Simulation summary

We ran r²SCAN on SnGeSi2O8 (No. 44) (+1.5% axial strain in the [010] direction) and found that its longest distance from Ge to its first shell of neighbours is 1.926 Å and its mean transverse strain is -0.129 %.
We ran GGA-PBEsol on ordered Sn0.375Si0.125Ge0.5 (No. 8) (-0.75% axial strain in the [010] direction) and found that its longest distance from Ge to its first shell of neighbours is 2.649 Å and its mean transverse strain is 0.209 %.
When W2VGe3Si3 (No. 8) (-4.5% (001) biaxial strain) is calculated with GGA-PBEsol, the longest distance from Ge to its first shell of neighbours is 2.722 Å and the strain normal to the (001) plane is 1.904 %.
We ran GGA-PBEsol on ordered Ge0.25Si0.75O2 (No. 47) (-1% axial strain in the [001] direction) and found that its longest distance from Ge to its first shell of neighbours is 1.871 Å and its mean transverse strain is 0.100 %.
When MoW2GeSi5 (No. 42) (+0.8% (001) biaxial strain) is calculated with LDA, the longest distance from Ge to its first shell of neighbours is 2.659 Å and the strain normal to the (001) plane is -0.288 %.
We ran GGA-PBE on GeSi2N4 (Pm) (-0.75% biaxial strain in the (100) plane) and found that its longest distance from Ge to its first shell of neighbours is 1.862 Å and its strain normal to the (100) plane is 0.557 %.
We ran GGA-PBEsol on NiPdGe2 (No. 31) and found that its longest distance from Ge to its first shell of neighbours is 2.880 Å.
We ran GGA-PBEsol on ZrGe2SiO8 (No. 65) and found that its longest distance from Ge to its first shell of neighbours is 1.934 Å.
When GeSi2O6 (No. 5) (+1% (001) biaxial strain) is calculated with GGA-PBE, the longest distance from Ge to its first shell of neighbours is 1.754 Å and the strain normal to the (001) plane is -0.395 %.
We ran r²SCAN on ordered Ni2Ge0.75Si0.25 (No. 25) (-1.5% axial strain in the [010] direction) and found that its longest distance from Ge to its first shell of neighbours is 2.627 Å and its mean transverse strain is 0.331 %.
We ran GGA-PBEsol on ordered Ge0.125Si0.875 (No. 38) (+0.5% axial strain in the [001] direction) and found that its longest distance from Ge to its first shell of neighbours is 2.398 Å and its mean transverse strain is -0.140 %.
We ran GGA-PBEsol on GeSi5 (No. 44) and found that its longest distance from Ge to its first shell of neighbours is 2.408 Å.